Simulation summary

Task: estimate the r2SCAN meta-GGA result for NbS (space group Pnma).
Answer: formation energy -1.11 eV/atom

Task: estimate the r2SCAN+U+rVV10 result for monoclinic V6O5F19 (space group Cm, #8).
Answer: formation energy -2.73 eV/atom

Task: estimate the r2SCAN+U result for trigonal AgNiNpO6 (silver nickel neptunium oxide) (space group P-31c, #163).
Answer: formation energy -1.44 eV/atom

Task: estimate the r2SCAN meta-GGA result for monoclinic Ag-Au-Sn compound AgAu2Sn8 (space group C2/m, #12).
Answer: formation energy 0.08 eV/atom

Task: estimate the r2SCAN meta-GGA result for Gd3IO8 (space group Cmcm).
Answer: formation energy -2.57 eV/atom

Task: estimate the r2SCAN meta-GGA result for Ti3CoRh2 (space group P4/mmm).
Answer: formation energy -0.67 eV/atom

Q: What does r2SCAN+rVV10 give for monoclinic RbCdAuS2 (rubidium cadmium gold sulfide) (space group P2/c, #13)?
A: The formation energy is -0.83 eV/atom.

Task: estimate the r2SCAN+rVV10 result for monoclinic Y6Ir2AuTe3 (yttrium iridium gold telluride) (space group C2/m, #12).
Answer: formation energy -1.20 eV/atom